* pristine RuAl (110) facet, surface Ru atom (bonded to 6 Al and 4 Ru, and to O of the adsorbate; level with the adsorbate-free surface's top heavy atom) beside reacted NO (split into N (on Al and Ru) and O (on Al and Ru)), coverage 1.00 per nm²: r²SCAN ΔSCF on r²SCAN+rVV10 geometries (remark: its lab check passed, but had no case like this; other products may be lower) core-level Ru 3d5/2 binding-energy shift (relative to the substrate's own line) 0.02 eV, initial-state part of the Ru 3d5/2 shift (relative to the substrate's own line) 0.14 eV, final-state (screening) part of the Ru 3d5/2 shift (relative to the substrate's own line) -0.12 eV